DFT results

r2SCAN+rVV10 with HSE06 band edges predicts that an IrO2(110) contact to 1L GaSe (remark: this method failed a lab check: a barrier's change between two contacts, against spectra) has a Schottky barrier Φ_n of 2.32 eV and a Schottky barrier Φ_p of 0.671 eV.

r2SCAN+rVV10 gives a Tc(0001)/Ag3PS4(010) stack (remark: this method failed a lab check: work of separation) an ideal work of separation of 3.15 J/m2.

r²SCAN gives tetragonal trizinc diphosphide a B_0 of 74 GPa.

r2SCAN+rVV10 predicts that an AlSb(110)/CuAlTe2(110) stack has an ideal work of separation of 1.23 J/m2, a shortest nearest-neighbour distance across the interface of 2.51 Å and an interface dipole potential of -0.0114 eV.

r2SCAN+rVV10 predicts that a PrOCl(001)/PrSF(001) stack has an ideal work of separation of 0.962 J/m2, a shortest nearest-neighbour distance across the interface of 2.90 Å and an interface dipole potential of 0.0863 eV.

r2SCAN+rVV10 with HSE06 band edges gives P-3m1 MgI2(0001) on Fm-3m GeTe(111) a VBO (MgI2 relative to GeTe) of -2.62 eV and a CBO (MgI2 relative to GeTe) of 1.24 eV.

HSE06+SOC gives an InxGa1−xN (x = 0.125)/AlxGa1−xN (x = 0.625) heterostructure, coherently strained to (0001)-oriented GaN (remark: this method failed a lab check: barrier for holes) a VBO (In0.125Ga0.875N relative to Al0.625Ga0.375N) of 0.507 eV.

r2SCAN+rVV10 with HSE06 band edges gives V3Sn(110)/In2O3(110) (remark: this method failed a lab check: a barrier's change between two metals on one substrate) a Schottky barrier Φ_n of -0.586 eV and a Schottky barrier Φ_p of 3.19 eV.

r2SCAN+rVV10 gives an Ag3Sn(001)/TiO2(100) [P4_2/mnm] stack (remark: this method failed a lab check: work of separation) an ideal work of separation of 0.696 J/m2.

Experimentally, BaCN2 (phase not stated) has a formation enthalpy of -63.6 kcal/mol, or -0.689 eV/atom (298 K). r²SCAN predicts that BaCN2 in R-3c has an enthalpy of formation of -0.89 eV atom⁻¹.

r2SCAN+rVV10 predicts that 1L-MoS2/1L-PtSTe has an interlayer binding energy per unit area of 16.4 meV/Å², an interlayer distance of 3.63 Å and an interface dipole energy of 0.171 eV.

r²SCAN gives Mn3Fe2CoNi3 in P4mm a net magnetization of 2.39 Bohr magnetons per atom.

r²SCAN predicts that Nb2PS in Pmm2 (partner: Al(001), face: (0 1 1)) has an adhesion work on the Al(001) surface (r2SCAN meta-GGA) of 3.21 J/m2.

r2SCAN+rVV10 with HSE06 band edges gives Ag(111)/hexagonal Si3N4(0001) (remark: this method failed a lab check: a barrier's change between two metals on one substrate) a Schottky barrier Φ_n of 4.51 eV and a Schottky barrier Φ_p of 1.28 eV.

r2SCAN+rVV10 predicts that Pm-3m TmIn3(111) on P63mc AlN(0001)A, fit 2 has a shortest nearest-neighbour distance across the interface of 2.20 Å and an interface dipole potential of 1.25 eV.

r2SCAN+rVV10 with HSE06 band edges predicts that the trigonal SiO2(10-10)/LaBO3(100) heterojunction has a VBO (SiO2 relative to LaBO3) of -0.778 eV and a CBO (SiO2 relative to LaBO3) of 0.352 eV.

r2SCAN+rVV10 with HSE06 band edges gives Ru5Si3(010)/NaBr(100) (remark: this method failed a lab check: a barrier's change between two metals on one substrate) a Schottky barrier Φ_n of 2.02 eV and a Schottky barrier Φ_p of 3.32 eV.

r2SCAN+rVV10 with HSE06 band edges gives the Zn2SnO4(100) [spinel (110)]/As2Se3(010) heterojunction, fit 2 a VBO (Zn2SnO4 relative to As2Se3) of -1.83 eV and a CBO (Zn2SnO4 relative to As2Se3) of -0.976 eV.

r2SCAN+rVV10 with HSE06 band edges predicts that the Ca4Sb2O(001)/SrSi6N8(100) heterojunction has a VBO (Ca4Sb2O relative to SrSi6N8) of 2.43 eV and a CBO (Ca4Sb2O relative to SrSi6N8) of -0.644 eV.

r2SCAN+rVV10 gives a Nb(110)/MgO(100) stack, fit 2 (remark: this method failed a lab check: work of separation) an ideal work of separation of 0.758 J/m2.

r2SCAN+rVV10 with HSE06 band edges gives 1L-MoSeTe/1L-WSe2 (remark: this method failed a lab check: barrier for holes) a VBO (WSe2 relative to MoSeTe) of -0.211 eV.

r²SCAN predicts that CuBS2 in I-42d has a ρ of 4.09 g/cm^3, an energy relative to the most stable decomposition products of -16 meV per atom and an atomization energy per atom of 4.44 eV atom⁻¹.

r²SCAN predicts that the (10-11) face of PbGe2O6 in No. 162 has a γ_surf of 1.13 J/m2.

HSE06+SOC gives GaP0.3125Sb0.6875/Ge0.875Sn0.125 on In0.25Ga0.75As(110) (remark: this method failed a lab check: barrier for electrons) a CBO (Ge0.875Sn0.125 relative to GaP0.3125Sb0.6875) of -0.355 eV.